First-principles data

gallium aluminum arsenide (GaAlAs₂), slab model of the (11-20) surface, thickness ≈ 10 Å, indexed as {110} in the underlying cubic cell, Sb substituted for the outermost As / PBE / mean distance to the nearest neighbour 2.492 Å / height between the outermost atoms 9.119 Å / distance from a replaced site to the nearest atom of the rest of the film 2.601 Å
WGeSi (space group Cmcm) / PBEsol / density of states within about 0.4 eV of the Fermi level 0.198 states/eV per atom
GeSi₇ (space group Pm), P-for-Si substitution (P_{Si}) (site 7 of 7), 1 in every 28 substituted / PET-OMat-S (machine-learned potential) / substitution energy 0.0 eV
ZnNi₂O₄ spinel / LDA / density of states within about 0.4 eV of the Fermi level 0.596 states/eV per atom / spin polarisation near the Fermi level 64.86 % / largest spin moment on one atom 0.681 μB
filled skutterudite LaFe₄Sb₁₂, Ru-for-Fe substitution (Ru_{Fe}), with 25% ruthenium / PBEsol / lattice constant a 9.108 Å / mean distance from the doped site to its 6 nearest neighbours 2.597 Å / change in volume per atom 1.831 %
intermetallic Au₂AlSn (space group P-6m2) / SevenNet-0 (machine-learned potential) (remark: doubtful: it relaxed to a cell whose proportions differ from the given one's by over 8%) / lowest optical phonon at the zone centre (negative if imaginary) 41.83 cm⁻¹
intermetallic Co₂PtPd (space group Pmmm) / PBE / density of states within about 0.2 eV of the Fermi level 1.204 states/eV per atom / mean Fermi velocity 2.968 10⁵ m/s / spin polarisation near the Fermi level -70.28 % / shear modulus (Hill average) 94.78 GPa / Young's modulus (Hill average) 244.8 GPa / largest spin moment on one atom 1.912 μB
zirconium titanium silicide (ZrTiSi₂) (space group P2₁/m), (100) slab, 5.1 Å thick / PET-OMAD-S (machine-learned potential) / surface energy 1.9 J/m2
Mo₄SeS₃Te₄, Ta-for-Mo substitution (Ta_{Mo}) (next to 2 S, 1 Se and 3 Te) in a sheet, 1 in every 16 substituted / PBEsol (remark: doubtful) / electron affinity 5.6 eV
copper oxide (Cu₂O) (space group Pn-3m), F-for-O substitution (F_{O}), 1 in every 8 substituted / LDA / substitution energy 1.7 eV
pyrite-type PdSe₂ / optB88-vdW / density of states within about 0.4 eV of the Fermi level 0.563 states/eV per atom
BaSrCoNiO₅ (space group Pmmm) / PBE (remark: doubtful: the cell and its end members may not have kept one structure) / energy of mixing from Sr2CoNiO5 and Ba2CoNiO5 in the P4/mmm structure 5.728 meV/atom
ZrTiN2 (space group P-6m2), neutral Zr vacancy, 36-atom cell / PBEsol / mean outward shift of the defect site's first shell of neighbours 0.068 Å / largest shift of a host atom 0.069 Å
AuGa (space group Pnma), (100) surface, 9.3 Å film / PBE / surface energy 0.7 J/m2
intermetallic MnZn (space group Pm-3m), (110) slab, 17.0 Å thick / PBE (remark: not the ground state; doubtful) / spin polarisation near the Fermi level -44.49 %
intermetallic AuCu₄Al₅ (space group Cm) / EAM (force field) (remark: doubtful: it relaxed to a cell whose proportions differ from the given one's by over 8%) / volume 16 Å³/atom